Simulation summary

Calculations on a random solid solution of TeS$_{0.75}$O$_{1.25}$ (No. 92) with r²SCAN (remark: The cell didn't keep the structure that is given, since its atoms moved up to 1.7 Å from their sites and it was strained by 5%, so its values are those of a distorted form) yield an atomic volume of 20.8 Å^3/atom. With r²SCAN+U, we obtain for a random solid solution of Co$_{2.333}$Ni$_{0.667}$V$_2$O$_8$ (No. 64) an atomic volume of 11.0 Å^3/atom. Calculations on Tm$_\text{Au}$ in AuK$_2$P (No. 63) with r²SCAN+rVV10 with HSE06 band edges (remark: 4f levels left out) yield an E(+1/+2) - E$_{VBM}$ of 0.14 eV, an E$_{CBM}$ - E(+1/+2) of 1.34 eV, an E(0/+1) - E$_{VBM}$ of 0.84 eV and an E$_{CBM}$ - E(0/+1) of 0.65 eV. Calculations on H$_\text{i}$ in O$_7$STe$_2$ (No. 31) (growth conditions giving the lowest defect formation energy) with r²SCAN+rVV10 with HSE06 band edges (remark: The perfect crystal gains by a distortion that a defect or a carrier set off in another calculation, so it is probably unstable at 0 K, and these numbers are for the undistorted form) yield a formation energy at the VBM for charge state +1 of -1.50 eV, a formation energy at the VBM for charge state 0 of 1.60 eV and a formation energy at the VBM for charge state -1 of 4.48 eV.